K₂W₃Mo₃Te₆ (Pm, monoclinic); r2SCAN+rVV10; shear modulus 23 GPa; Young's modulus 57 GPa
Na₂In₃ (P4/m, tetragonal); DFT (r2SCAN); shear modulus 10 GPa; Young's modulus 26 GPa
GdFeO3-type erbium orthoaluminate; DFT-PBE; shear modulus 114 GPa; Young's modulus 287 GPa
Be₂AlVO₆ (P1̄, triclinic); r2SCAN+U; shear modulus 116 GPa; Young's modulus 289 GPa
LuTiTaB6 (P6mm), no spin; DFT (r2SCAN); shear modulus 239 GPa; Young's modulus 543 GPa
TaFe3B2 (P6/mmm); DFT (r2SCAN); shear modulus 114 GPa; Young's modulus 294 GPa
Tl₂YCuTe₃ (P6₃/mmc, hexagonal); r2SCAN+rVV10; shear modulus 19.6 GPa; Young's modulus 50.2 GPa
PdGa₅ (I4/mcm, tetragonal); DFT-PBE; shear modulus 34.2 GPa; Young's modulus 88 GPa
Cr₃OsB₂ (Cm, monoclinic); DFT (r2SCAN); shear modulus 170 GPa; Young's modulus 401 GPa
Ni3CdN (Pm-3m); DFT (r2SCAN); shear modulus 74 GPa; Young's modulus 198 GPa
Co₃Al₃Cr₂O₁₂ (R3, rhombohedral); r2SCAN+U; shear modulus 145.5 GPa; Young's modulus 363 GPa
rhombohedral tetraaluminium tricarbide (R3̄m, rhombohedral); DFT-PBE; shear modulus 112.2 GPa; Young's modulus 273 GPa
ErCr₂B₆ (Immm, orthorhombic); DFT-PBE; shear modulus 174.2 GPa; Young's modulus 420 GPa
Na₄SnS₄ (sodium orthothiostannate) (P4̄2₁c, tetragonal); r2SCAN+rVV10; shear modulus 12 GPa; Young's modulus 32 GPa
Mg2NiGa (F-43m); DFT (r2SCAN); shear modulus 20 GPa; Young's modulus 55 GPa
YCd3 (Fm-3m); DFT (r2SCAN); shear modulus 26 GPa; Young's modulus 68 GPa